Task: estimate the GGA-PBEsol result for AgO [P42/mmc] ((001) biaxial strain, ε = -0.8%).
Answer: near-Fermi-level density of states (DOS, window half-width ≈ 0.2 eV) 0.449 states/eV per atom, ⟨vF⟩ 3.545 10⁵ m/s, ΔE vs. the undeformed cell 0.752 meV atom⁻¹ and average in-plane stress (σxx + σyy)/2 (tensile > 0) -0.838 GPa

Q: What does GGA-PBE give for rock-salt TiC [Fm-3m]?
A: The near-Fermi-level density of states (DOS, window half-width ≈ 0.2 eV) is 0.151 states/eV per atom and the ⟨vF⟩ is 5.642 10⁵ m/s.

Q: What does GGA-PBE give for Cr4NbN5 [Immm]?
A: The near-Fermi-level density of states (DOS, window half-width ≈ 0.2 eV) is 0.572 states/eV per atom, the near-EF spin polarization is 40.87 % and the maximum local spin moment is 2.304 μ_B.

Task: estimate the GGA-PBE result for KGaCuAs2 [P-4m2] (remark: doubtful).
Answer: near-Fermi-level density of states (DOS, window half-width ≈ 0.2 eV) 0.199 states/eV per atom

Q: What does r²SCAN give for ZrTaSi2 [Pmmm]?
A: The near-Fermi-level density of states (DOS, window half-width ≈ 0.2 eV) is 0.486 states/eV per atom and the ⟨vF⟩ is 6.110 10⁵ m/s.

Q: What does SCAN give for Co2Si [P63/mmc] (at 6 GPa)?
A: The near-Fermi-level density of states (DOS, window half-width ≈ 0.2 eV) is 0.681 states/eV per atom.

Task: estimate the PBE+D3 result for a two-dimensional (2D) nanosheet of CuTe (biaxially strained in plane by +0.5%).
Answer: near-Fermi-level density of states (DOS, window half-width ≈ 0.2 eV) 0.328 states/eV per atom

Q: What does r²SCAN give for BaNi2As2 [C2/m] (+1.6% biaxial strain in the (001) plane)?
A: The near-Fermi-level density of states (DOS, window half-width ≈ 0.2 eV) is 0.666 states/eV per atom.

Q: What does revTPSS give for K2AuAlI6 [P4/mmm]?
A: The near-Fermi-level density of states (DOS, window half-width ≈ 0.2 eV) is 0.095 states/eV per atom.

Q: What does r²SCAN give for NiCd3 [Pm-3m]?
A: The near-Fermi-level density of states (DOS, window half-width ≈ 0.2 eV) is 0.399 states/eV per atom, the ⟨vF⟩ is 9.281 10⁵ m/s, the arithmetic mean of the Voigt and Reuss shear moduli is 28.73 GPa, the VRH-averaged elastic modulus E is 78.10 GPa, the single-crystal elastic constant C11 is 112.3 GPa and the single-crystal elastic constant C12 is 82.34 GPa.

Task: estimate the GGA-PBE result for TiTaC2 [R-3m].
Answer: near-Fermi-level density of states (DOS, window half-width ≈ 0.2 eV) 0.295 states/eV per atom and ⟨vF⟩ 6.789 10⁵ m/s

Task: estimate the GGA-PBEsol result for Sr2HfMnO6 [P4/mmm] (+1.2% biaxial strain in the (001) plane) (remark: not the ground state; doubtful).
Answer: near-Fermi-level density of states (DOS, window half-width ≈ 0.2 eV) 0.179 states/eV per atom and near-EF spin polarization 90.49 %

Task: estimate the GGA-PBEsol result for WC-type NbN [P-6m2] (+2% [1-100] uniaxial strain).
Answer: near-Fermi-level density of states (DOS, window half-width ≈ 0.2 eV) 0.119 states/eV per atom, ΔE vs. the undeformed cell 6.527 meV atom⁻¹ and axial stress under uniaxial loading (tensile positive) 9.997 GPa

Task: estimate the revPBE result for Mo4FeCoB4 [P4/m] (+2% biaxial strain in (110), no Poisson relaxation).
Answer: near-Fermi-level density of states (DOS, window half-width ≈ 0.2 eV) 0.583 states/eV per atom, near-EF spin polarization -6.35 % and maximum local spin moment 2.017 μ_B

Q: What does MS2 give for Ag4AsH [R-3m] (same cell size and shape as Ag4AsF)?
A: The near-Fermi-level density of states (DOS, window half-width ≈ 0.2 eV) is 0.360 states/eV per atom.

Q: What does PW91 give for Ni2Ga [P63/mmc] (remark: doubtful)?
A: The near-Fermi-level density of states (DOS, window half-width ≈ 0.2 eV) is 0.501 states/eV per atom.